crystal, case, method, remark, result
wurtzite Al₀.₇₅Sc₀.₂₅N with silicon substituted on 6.25% of cation sites and a compensating cation-vacancy concentration of 2.08% of cation sites, "(0001)-oriented film at -1% biaxial strain, single Al₃₂Sc₁₂Si₃N₄₈ special quasirandom structure", r2SCAN+rVV10, -, "Q_Bader(Al), mean 2.50 e; Q_Bader(Sc), mean 1.88 e; Q_Bader(Si), mean 3.14 e; Q_Bader(N), mean -2.33 e"
beta-silicon nitride, "Se_N, 3-fold Si-coordinated N site, mean distance 1.73 Å, total magnetic moment 0 μB for q = +1 and 1 μB for q = 0, metastable configuration for q = +1", DFT-HSE06, "one charge is never the lowest (negative U); one vibration describes it poorly; such barriers missed their lab check, and real ones can be far lower", "ΔE_b for hole capture, q = 0 (classical, from potential energy curves along the configuration coordinate) 0.60 eV"